Simulation summary

Compound & Case & Theory & Remark & Result \\
\hline
β-Si$_3$N$_4$(0001) with surface densities of 6.0 nm⁻² for NH$_2$ and 6.0 nm⁻² for NH & band of the wag of NH2 bonded to Ru and Si (one mode per cell) at the reacting site after the step Ru(dmbd)(CO)3 → Ru(dmbd)(CO)2* + CO (dmbd = 2,3-dimethylbutadiene), 1.5 nm² supercell & r2SCAN+rVV10 & not checked against measurements; the product may have lower forms & integrated IR absorption intensity per cell, polarised along the surface normal 68 km/mol \\
Si(100)-(2×1), with one NH2 and one H on each dimer, and every NH2 on the same side of the row & band of the N-C stretch of CH3 bonded to N (mixed with the C-C stretch of CH3 bonded to C; N-C stretch of CH2 bonded to C and N; 2 modes per cell) at the reacting site after the step N-H* + Hf(NEtMe)4 → N-Hf(NEtMe)3* + HNEtMe, 1.2 nm² cell & PBEsol & not checked against measurements; the product may have lower forms & integrated IR absorption intensity per cell, polarised along the surface normal 17 km/mol \\
clean Ir(111) & band of the bend of CH bonded to two C and Co (the 5th highest in wavenumber of 6 such; 2 modes per cell) at the reacting site after the step CoCp(CO)2 → Co(C5H5)(CO)* + CO*, 1.0 nm² supercell & PBEsol & not checked against measurements; the product may have lower forms & integrated IR absorption intensity per cell, polarised along the surface normal 1.8 km/mol \\
α-cristobalite SiO$_2$(101) surface with 4.9 single silanol groups per nm² & band of the symmetric C-H stretch of CH2 bonded to C and N (mixed with the symmetric C-H stretch of CH3 bonded to C; one mode per cell) at the reacting site after the step O-H* + SiMe3(NEt2) → O-SiMe2(NEt2)* + CH4, 1.6 nm² supercell & PBEsol & not checked against measurements; the product may have lower forms; rough, from few k-points & in-plane IR intensity per cell (x + y) 38 km/mol \\